Task: estimate the MS2 result for In2B2PSb3 [P-4m2].
Answer: DOS within ~0.4 eV of EF 0.099 states/eV per atom

Q: What does optPBE-vdW give for Hf4C3S [R-3m]?
A: The DOS within ~0.4 eV of EF is 0.316 states/eV per atom.

Task: estimate the r2SCAN+rVV10 result for neutral titanium on the nickel site in In2Cu2Ni2TiHf [P-4m2] (32-atom supercell, referenced to the pure elements).
Answer: ΔEf 1.48 eV

Task: estimate the hybrid DFT (HSE06) result for Cl substituting for S (5-fold site) in Ba2SiO2S2 [P21/m] (1 in 8).
Answer: calculated widest gap in the density of states around EF 2.061 eV, calculated energy gap between occupied and unoccupied states 2.061 eV, net μ_spin per cell 1 μB and largest local spin magnetic moment μ_spin 0.101 μB

Q: What does DFT (r2SCAN) give for NiRhTi2Sb2(11-20) surface [R3m] (4.2 Å thick)?
A: The magnetization M is 0.17 μ_B/atom.

Q: What does DFT-PBEsol give for AgCo [P-3m1]?
A: The ΔHf is 0.27 eV atom⁻¹.

Q: What does TM give for a neutral gallium monovacancy (site 7 of 8) in a sheet of Ga4Te2SeS (simulation box of 32 atoms) (remark: doubtful)?
A: The net μ_spin per cell is 0.333 μB and the largest local spin magnetic moment μ_spin is 0.075 μB.

Task: estimate the DFT-PBEsol result for Al3Cu3Ir2(11-20) surface [P3m1] (6.2 Å thick).
Answer: γ_surf 1.75 J m-2

Task: estimate the DFT-PBEsol result for a neutral rhodium monovacancy (site 3 of 3) in Rh4YSr2Sb3 [P-4m2] (30-atom supercell, referenced to the pure elements).
Answer: ΔEf 0.86 eV

Q: What does DD-RSH-CAM give for silicon replacing germanium in TiHf2GeO8 [Cmmm] (1/4 substitution)?
A: The calculated widest gap in the density of states around EF is 4.486 eV and the calculated energy gap between occupied and unoccupied states is 4.486 eV.

Task: estimate the DFT-PBEsol result for IrFeCaP2 [I-4m2].
Answer: DOS within ~0.4 eV of EF 0.442 states/eV per atom

Task: estimate the PET-OMat-S (machine-learned potential) result for a neutral aluminum monovacancy in AlCoRu [F-43m] (24-atom supercell, referenced to the pure elements).
Answer: ΔEf 0.76 eV